According to r2SCAN+U, the O_i defect in MnAl2O4 spinel (space group Fd-3m) has a binding energy of one added O atom of -1.35 eV, a volume that one added O atom takes up of 1.9 Å³ and a change of the cell's net moment with one O atom added of 0.00 μB.
According to TASK, InAl2N3 (space group Cmc21) has a theoretical excess of the least direct gap over the band gap in TASK of 0.00 eV.
At the r2SCAN+rVV10 level, CsCrV2O7 (space group P2/c) shows a volume of 13.0 Å³ per atom.
According to RPBE, the Y2GaAs(010) surface (space group Cmcm) has an adsorption energy of O by RPBE of -1.62 eV, an adsorption energy of CO by RPBE of -1.08 eV and an adsorption energy of O less that of CO by RPBE of -0.53 eV.
According to r²SCAN, NdCu2Ge2 (space group I4/mmm) has a shear modulus of 62 GPa and a Young's modulus of 156 GPa.
At the r²SCAN level, NbCoAs (space group Pnma) shows a volume of 13.9 Å³ per atom.
According to r²SCAN, Y6C2N (space group C2/m) (no spin) has a density of 4.72 g/cm³, a cohesive energy of 5.66 eV/atom and a states at Fermi level of 0.667 per eV per atom.
According to r²SCAN, the (10-13) surface of HfTiB4 (space group P6/mmm) has a surface energy of 3.49 J/m².
At the r2SCAN+rVV10 level, Sr3Rh2Sb2 (space group Pbcm) shows a bulk modulus of 62 GPa.
According to r²SCAN, Th2Pd2Bi (space group P4/mbm) has a mean energy of a set of vacancies of 1.37 eV.
According to r2SCAN+rVV10, the v_Se[0] defect in AuSn5Se4 (space group I4/mmm) (μ_Se at the Se-rich limit) has a formation energy of 1.57 eV.
At the r²SCAN level, HfRh2Au (space group P4/mmm) shows a formation energy of -0.75 eV per atom.